Calculated properties

With HSE06, we obtain for Ga vacancy (V_Ga) near the heterojunction of pseudomorphic Al0.5Ga0.5N with GaN(0001) (1.0 Å deep in Al0.5Ga0.5N, from interface 2 (N-polar (000-1) GaN against Al0.5Ga0.5N), 4-fold N coordinated) (remark: one site in one model; this method missed its lab check) a Fermi contact coupling of 14N at the atom carrying the most spin, charge state -2 of 31.9 MHz.
With HSE06, we obtain for a Ga vacancy near the GaN(0001)/HfO2 interface (depth 0.9 Å in GaN, interface 1 = Ga-polar (0001) GaN meeting HfO2, 3 N + 1 O nearest neighbours) (remark: one site in one model; the defect moves or rebonds away from this site; this method missed its lab check) a Fermi contact coupling of 14N at the atom carrying the most spin, charge state +4 of 32.8 MHz.
Calculations on an O vacancy with added NH near the interface of amorphous Al2O3 on β-Ga2O3(-201) (1.1 Å into the a-Al2O3 from interface 1) with HSE06 (remark: one site in one model; the passivant doesn't stay bonded at the defect; its depth differs with its charge; this method missed its lab check) yield a Fermi contact coupling of 14N at the atom carrying the most spin, charge state +5 of 42.7 MHz.